First-principles data

[r2SCAN] hexagonal SrNaP [P-62m]: V/N = 25.4 Å3/atom